DFT results

formula & symmetry & system & theory & remark & result & experiment \\
\hline
SrZn2SnSi & I4mm & - & LAK & - & density of states within about 0.2 eV of the Fermi level 0.182 states/eV per atom & - \\
In$_3$SbP$_2$As$_2$ & Amm2, orthorhombic & in the unit cell of In$_3$GaP$_2$As$_2$ & r²SCAN & - & density of states within about 0.2 eV of the Fermi level 0.233 states/eV per atom & - \\
ZrVW & Imma, orthorhombic & - & optB88-vdW & - & density of states within about 0.2 eV of the Fermi level 1.182 states/eV per atom & - \\
CdZrCu$_4$ & F$\bar{4}$3m, cubic & - & WC & - & density of states within about 0.2 eV of the Fermi level 0.222 states/eV per atom & - \\
Nb$_5$In & P4/mmm, tetragonal & +3.6% biaxial (001) strain at constant perpendicular cell length & GGA-PBEsol & - & density of states within about 0.2 eV of the Fermi level 0.812 states/eV per atom; energy relative to the unstrained cell 51.95 meV/atom; mean in-plane stress, positive in tension 11.81 GPa & - \\
Ti3C & Cmcm & - & optB86b-vdW & - & density of states within about 0.2 eV of the Fermi level 0.924 states/eV per atom & - \\
CaZrZnGa & F$\bar{4}$3m, cubic & - & r2SCAN+SOC & - & density of states within about 0.2 eV of the Fermi level 0.746 states/eV per atom & - \\
CaAu$_2$Ga$_3$ & P6/mmm, hexagonal & - & r²SCAN & - & density of states within about 0.2 eV of the Fermi level 0.280 states/eV per atom; Drude plasma energy (mean over directions) 6.780 eV; Drude plasma energy (in the basal plane) 6.609 eV; Drude plasma energy (along c) 7.110 eV; resistivity times mean free path, ρλ (mean over directions) 12.14 10⁻¹⁶ Ω m²; resistivity times mean free path, ρλ (in the basal plane) 12.11 10⁻¹⁶ Ω m² & - \\
Ti$_3$Pt & Pm$\bar{3}$n, cubic & - & revTPSS & - & density of states within about 0.2 eV of the Fermi level 1.245 states/eV per atom & - \\
TlAu$_2$Sb & Pm, monoclinic & - & HSE & - & density of states within about 0.2 eV of the Fermi level 0.312 states/eV per atom & - \\
AuAsTe$_4$ & C2/m, monoclinic & -0.75% [100] uniaxial strain & WC & - & density of states within about 0.2 eV of the Fermi level 0.490 states/eV per atom; energy relative to the unstrained cell 0.182 meV/atom; uniaxial stress, positive in tension -0.332 GPa & - \\
Sc$_2$HfPd & P4/mmm, tetragonal & - & HSE & - & density of states within about 0.2 eV of the Fermi level 0.886 states/eV per atom; mean Fermi velocity 3.444 10⁵ m/s & - \\
V$_4$CN$_3$ & P2/m, monoclinic & - & GGA-PBEsol & - & density of states within about 0.2 eV of the Fermi level 0.528 states/eV per atom; shear modulus (Hill average) 195.1 GPa; Young's modulus (Hill average) 492.2 GPa; Poisson's ratio (Hill average) 0.262; longitudinal speed of sound in a polycrystal 9.740 km/s; transverse speed of sound in a polycrystal 5.535 km/s & - \\
RbFeSe$_2$ & I$\bar{4}$m2, tetragonal & - & OFR2 & not the ground state & density of states within about 0.2 eV of the Fermi level 0.693 states/eV per atom; mean Fermi velocity 3.053 10⁵ m/s; spin polarisation near the Fermi level -8.64 %; largest spin moment on one atom 2.180 μB & RbFeSe2 (C2/c): ordered moment 2.66 μB (for Fe, moment perpendicular to chain) \\
HfTaCS & P$\bar{6}$m2, hexagonal & - & r²SCAN & - & density of states within about 0.2 eV of the Fermi level 0.309 states/eV per atom & - \\
TiPt$_2$S$_2$Se$_4$ & P3m1, trigonal & - & optB88-vdW & - & density of states within about 0.2 eV of the Fermi level 0.203 states/eV per atom & - \\
TiTa$_2$W$_3$ & P$\bar{3}$m1, trigonal & - & r²SCAN & - & density of states within about 0.2 eV of the Fermi level 1.018 states/eV per atom; Drude plasma energy (mean over directions) 5.986 eV; Drude plasma energy (in the basal plane) 6.274 eV; Drude plasma energy (along c) 5.364 eV; resistivity times mean free path, ρλ (mean over directions) 7.075 10⁻¹⁶ Ω m²; resistivity times mean free path, ρλ (in the basal plane) 6.387 10⁻¹⁶ Ω m² & - \\
hexagonal Ti4AuInN2 & P-6m2, No. 187 & - & r²SCAN & - & density of states within about 0.2 eV of the Fermi level 0.519 states/eV per atom & - \\
ZrPt$_2$SSe$_5$ & P3m1, trigonal & +1.5% [0001] uniaxial strain & LDA+SOC & - & density of states within about 0.2 eV of the Fermi level 0.147 states/eV per atom & - \\
V2GaC & P63/mmc & - & rMS-RPBEl & - & density of states within about 0.2 eV of the Fermi level 0.581 states/eV per atom & - \\
Au$_3$AgZn$_4$ & R$\bar{3}$m, rhombohedral & under +3.38% shear between [0001] and [11$\bar{2}$0] & HSE03 & - & density of states within about 0.2 eV of the Fermi level 0.222 states/eV per atom; energy relative to the unstrained cell 1.429 meV/atom; shear stress 0.847 GPa & - \\
Pd$_5$In & P4/mmm, tetragonal & - & r2SCAN+SOC & - & density of states within about 0.2 eV of the Fermi level 0.888 states/eV per atom & - \\
YNiC$_2$ & Amm2, orthorhombic & - & LAK & - & density of states within about 0.2 eV of the Fermi level 0.265 states/eV per atom; mean Fermi velocity 4.057 10⁵ m/s & - \\
NbTiCN & P$\bar{6}$m2, hexagonal & in the unit cell of NbMoCN & MN15-L & - & density of states within about 0.2 eV of the Fermi level 0.354 states/eV per atom & - \\
Pd$_2$GeSb & Pmc2$_1$, orthorhombic & - & r²SCAN & - & density of states within about 0.2 eV of the Fermi level 0.415 states/eV per atom & - \\
TiNiPd2 & P4/mmm & - & HSE & - & density of states within about 0.2 eV of the Fermi level 0.285 states/eV per atom; mean Fermi velocity 3.129 10⁵ m/s; shear modulus (Hill average) 97.99 GPa; Young's modulus (Hill average) 252.9 GPa; elastic constant C11 301.6 GPa; elastic constant C12 153.3 GPa & - \\
ZrTa$_2$C & Cmmm, orthorhombic & - & HISS & - & density of states within about 0.2 eV of the Fermi level 0.433 states/eV per atom; mean Fermi velocity 4.934 10⁵ m/s & - \\
Au$_2$SnSb & R$\bar{3}$m, rhombohedral & - & r2SCAN+rVV10 & - & density of states within about 0.2 eV of the Fermi level 0.439 states/eV per atom; mean Fermi velocity 10.49 10⁵ m/s & - \\
W$_2$Cr$_3$Mo & Amm2, orthorhombic & - & MS1 & - & density of states within about 0.2 eV of the Fermi level 0.585 states/eV per atom & - \\
TaMo2CrO6 & R3 & - & vdW-DF-cx & doubtful & density of states within about 0.2 eV of the Fermi level 0.360 states/eV per atom; spin polarisation near the Fermi level -29.84 %; largest spin moment on one atom 2.111 μB & - \\
NiZnGaAl & F-43m & - & r²SCAN & - & density of states within about 0.2 eV of the Fermi level 0.432 states/eV per atom; mean Fermi velocity 6.901 10⁵ m/s; Drude plasma energy (mean over directions) 6.484 eV; resistivity times mean free path, ρλ (mean over directions) 9.057 10⁻¹⁶ Ω m² & - \\
ThSi2-type YSi$_2$ & - & (110) in-plane biaxial strain of +1.5% & HSE & - & density of states within about 0.2 eV of the Fermi level 0.258 states/eV per atom; energy relative to the unstrained cell 4.917 meV/atom; mean in-plane stress, positive in tension 2.786 GPa & - \\